Calculated properties

With PBEsol, we obtain for the Ti-Pt compound Ti$_5$Pt (space group C2/m) (on the lattice of V5Pt) a θ$_D$ from the mean sound velocity of 297.1 K.